## gas-phase ion-pair formation e⁻ + Ga(MeCp) → Ga⁺ + MeCp⁻ + e⁻
PBE0-D3(BJ)//ωB97X-D3(BJ) results
remark: not checked against measurements
thermochemical threshold energy at 0 K: 7.97 eV

## gas-phase dissociative ionization e⁻ + AlH2(NHtBu) → AlH(NHtBu) + H⁺ + 2 e⁻
B2GP-PLYP-D3(BJ)//ωB97X-D3(BJ) results
remark: not checked against measurements
thermochemical threshold energy at 0 K: 17.12 eV

## gas-phase dissociative electron attachment e⁻ + EtCOMe → CH3CH2C(O)CH2 + H⁻, parent molecule: 2-butanone
r2SCAN-D4//ωB97X-D3(BJ) results
remark: not checked against measurements
thermochemical threshold energy at 0 K: 3.18 eV

## gas-phase ion-pair formation e⁻ + HfMe(NMe2) → HfMe⁺ + NMe2⁻ + e⁻
B2GP-PLYP-D3(BJ)//ωB97X-D3(BJ) results
remark: not checked against measurements; the spin-orbit correction may lower a closed shell slightly too much
thermochemical threshold energy at 0 K: 10.03 eV

## the gas-phase dissociative electron attachment e⁻ + BaF2 → BaF + F⁻
B2GP-PLYP-D3(BJ)//ωB97X-D3(BJ) results
remark: not checked against measurements
thermochemical threshold energy at 0 K: 2.60 eV

## the gas-phase dissociative ionization e⁻ + Se(iPr)Cl → Se(iPr)⁺ + Cl + 2 e⁻
r2SCAN-D4//ωB97X-D3(BJ) results
remark: not checked against measurements
thermochemical threshold energy at 0 K: 11.19 eV

## PO(OH)2⁺ + OH⁻ channel in the electron-impact ion-pair dissociation of gas-phase H3PO4, parent molecule: phosphoric acid
ωB97M-V//ωB97X-D3(BJ) results
remark: not checked against measurements
thermochemical threshold energy at 0 K: 11.48 eV

## the gas-phase dissociative electron attachment e⁻ + Sb(OEt)3 → Sb(OEt)2⁻ + OEt
PBE0-D3(BJ)//ωB97X-D3(BJ) results
remark: not checked against measurements; a structure keeps a stray imaginary mode
thermochemical threshold energy at 0 K: 1.86 eV

## gas-phase dissociative electron attachment e⁻ + Al(O)Me → AlMe + O⁻
r2SCAN-D4//ωB97X-D3(BJ) results
remark: not checked against measurements
thermochemical threshold energy at 0 K: 3.94 eV

## reaction Te(OH)2(g) + e⁻ → Te(OH)⁺(g) + OH(g) + 2e⁻
r2SCAN-D4//ωB97X-D3(BJ) results
remark: not checked against measurements
thermochemical threshold energy at 0 K: 11.32 eV

## gas-phase ion-pair formation e⁻ + WCl5(OEt) → WCl4(OEt)⁺ + Cl⁻ + e⁻
PBE0-D3(BJ)//ωB97X-D3(BJ) results
remark: not checked against measurements
thermochemical threshold energy at 0 K: 6.69 eV

## gas-phase dissociative ionization e⁻ + Rh(EtCp)(CO) → Rh(CO)⁺ + EtCp + 2 e⁻
ωB97M-V//ωB97X-D3(BJ) results
remark: not checked against measurements; a ground state's spin is unsure
thermochemical threshold energy at 0 K: 10.55 eV

## electron-impact ion-pair formation from gas-phase ZrOBr2 giving ZrBr2⁺ and O⁻
ωB97M-V//ωB97X-D3(BJ) results
remark: not checked against measurements
thermochemical threshold energy at 0 K: 13.24 eV

## gas-phase dissociative electron attachment e⁻ + WCp2H → WCp2 + H⁻
PBE0-D3(BJ)//ωB97X-D3(BJ) results
remark: not checked against measurements
thermochemical threshold energy at 0 K: 2.37 eV

## the gas-phase dissociative electron attachment e⁻ + SeH(NEtMe) → SeH + NEtMe⁻
B2GP-PLYP-D3(BJ)//ωB97X-D3(BJ) results
remark: not checked against measurements
thermochemical threshold energy at 0 K: 1.41 eV

## the gas-phase dissociative ionization e⁻ + TiH2Cl2 → TiHCl2 + H⁺ + 2 e⁻
ωB97M-V//ωB97X-D3(BJ) results
remark: not checked against measurements; unsure, as CCSD(T) disagrees
thermochemical threshold energy at 0 K: 15.58 eV

## gas-phase dissociative ionization e⁻ + 2-C4F8 → CF3CFCCF3 + F⁺ + 2 e⁻, parent molecule: (E)-octafluoro-2-butene
B2GP-PLYP-D3(BJ)//ωB97X-D3(BJ) results
remark: this method's mean absolute error is over its lab check's limit
thermochemical threshold energy at 0 K: 22.38 eV

## gas-phase dissociative electron attachment e⁻ + MoCl4(NCMe)2 → MoCl3(NCMe)2 + Cl⁻, NCMe: acetonitrile
PBE0-D3(BJ)//ωB97X-D3(BJ) results
remark: not checked against measurements
thermochemical threshold energy at 0 K: -0.63 eV

## electron-impact ion-pair formation from gas-phase PtO(OH)2 giving Pt(OH)2⁺ and O⁻
B2GP-PLYP-D3(BJ)//ωB97X-D3(BJ) results
remark: not checked against measurements; a ground state's spin is unsure
thermochemical threshold energy at 0 K: 11.58 eV

## gas-phase dipolar dissociation e⁻ + IrI(CO)3 → IrI(CO)2⁻ + CO⁺ + e⁻
B2GP-PLYP-D3(BJ)//ωB97X-D3(BJ) results
remark: not checked against measurements
thermochemical threshold energy at 0 K: 13.37 eV

## electron-attachment-induced fragmentation of gaseous Mo(O2CH) into O2CH⁻ and a neutral molybdenum atom
r2SCAN-D4//ωB97X-D3(BJ) results
remark: not checked against measurements
thermochemical threshold energy at 0 K: 0.20 eV

## dissociative (e,2e) reaction of gas-phase GeBr yielding Ge⁺ and atomic Br
PBE0-D3(BJ)//ωB97X-D3(BJ) results
remark: not checked against measurements
thermochemical threshold energy at 0 K: 11.40 eV

## gas-phase dissociative ionization e⁻ + Mg(iPr-amd) → Mg⁺ + iPr-amd + 2 e⁻, iPr-amd: N,N'-diisopropylacetamidinato
r2SCAN-D4//ωB97X-D3(BJ) results
remark: not checked against measurements
thermochemical threshold energy at 0 K: 10.02 eV

## gas-phase DI channel e⁻ + SiCl3(O2CH) → 2e⁻ + SiCl2(O2CH)⁺ + Cl
PBE0-D3(BJ)//ωB97X-D3(BJ) results
remark: not checked against measurements
thermochemical threshold energy at 0 K: 11.41 eV

## gas-phase dissociative electron attachment e⁻ + LiCp → Li⁻ + Cp
PBE0-D3(BJ)//ωB97X-D3(BJ) results
remark: not checked against measurements
thermochemical threshold energy at 0 K: 3.03 eV

## the gas-phase dissociative electron attachment e⁻ + InMe2(SMe) → InMe(SMe)⁻ + CH3
CCSD(T)//ωB97X-D3(BJ) results
remark: not checked against measurements
thermochemical threshold energy at 0 K: 0.76 eV

## electron-impact dissociative attachment of MoO2Cl gas forming MoO2 and Cl⁻
PBE0-D3(BJ)//ωB97X-D3(BJ) results
remark: not checked against measurements
thermochemical threshold energy at 0 K: 1.00 eV

## gas-phase dissociative electron attachment e⁻ + AcOtBu → OtBu⁻ + CH3CO, parent molecule: tert-butyl acetate
r2SCAN-D4//ωB97X-D3(BJ) results
remark: not checked against measurements
thermochemical threshold energy at 0 K: 2.28 eV

## GeClBr2⁻ + Cl dissociation channel of electron attachment to an isolated GeCl2Br2 molecule
B2GP-PLYP-D3(BJ)//ωB97X-D3(BJ) results
remark: not checked against measurements
thermochemical threshold energy at 0 K: -0.14 eV

## the gas-phase dissociative ionization e⁻ + SiFBrI → SiBrI + F⁺ + 2 e⁻
B2GP-PLYP-D3(BJ)//ωB97X-D3(BJ) results
remark: not checked against measurements
thermochemical threshold energy at 0 K: 22.05 eV

## N2⁺ + NH⁻ channel in the electron-impact ion-pair dissociation of gas-phase HN3, parent molecule: hydrazoic acid
CCSD(T)//ωB97X-D3(BJ) results
remark: not checked against measurements
thermochemical threshold energy at 0 K: 15.78 eV

## gas-phase ion-pair formation e⁻ + Ti(OiPr)4 → Ti(OiPr)3⁺ + OiPr⁻ + e⁻
B2GP-PLYP-D3(BJ)//ωB97X-D3(BJ) results
remark: not checked against measurements
thermochemical threshold energy at 0 K: 8.66 eV